DFT results

Q: What does r²SCAN give for a neutral H interstitial in HgMnO3 in R-3 (30-atom cell)?
A: The M$_{tot}$ per cell is 1 μB and the maximum local spin moment is 3.321 μB.

Task: estimate the AM05 result for the point defect $\mathrm{As_{Ga}}^{×}$ (site 4 of 4) in Ga$_{4}$InNAs$_{4}$ in Cm (30-atom simulation cell) (remark: doubtful: the k-mesh, or the interpolation on it, may be too coarse).
Answer: M$_{tot}$ per cell 0.223 μB and maximum local spin moment 0.020 μB

Q: What does HSE06 give for the point defect $\mathrm{F_{O}}$ in NiTeO$_{2}$ in R$\bar{3}$m (1 of 16 replaced)?
A: The M$_{tot}$ per cell is 0.780 μB and the maximum local spin moment is 1.736 μB.

Task: estimate the PBEsol result for a neutral Li interstitial in NiTeO4 in Imma (24-atom cell) (remark: not the ground state; doubtful: the moment doesn't fit the electron count, so bands are partly filled on this k-mesh).
Answer: M$_{tot}$ per cell 8.664 μB and maximum local spin moment 1.547 μB

Q: What does r²SCAN give for the point defect $\mathrm{Cu_{Mn}}$ in cubic perovskite MnTlCl$_{3}$ (1 of 6 replaced)?
A: The M$_{tot}$ per cell is 4 μB and the maximum local spin moment is 4.472 μB.

Task: estimate the SOGGA result for the point defect $\mathrm{N_{O}}$ (site 1 of 2) in ScGe$_{2}$TaO$_{8}$ in I$\bar{4}$m2 (1 of 32 replaced).
Answer: M$_{tot}$ per cell 0.999 μB and maximum local spin moment 0.526 μB

Task: estimate the r²SCAN result for the point defect $\mathrm{O_{F}}$ (2-fold site) in CrRb$_{2}$F$_{5}$ in P4/mmm (1 of 20 replaced).
Answer: M$_{tot}$ per cell 1 μB and maximum local spin moment 2.524 μB

Task: estimate the PBEsol result for the point defect $\mathrm{Zn_{Al}}$ in AlCoY$_{2}$ in P4/mmm (1 of 8 replaced) (remark: doubtful).
Answer: M$_{tot}$ per cell 4.474 μB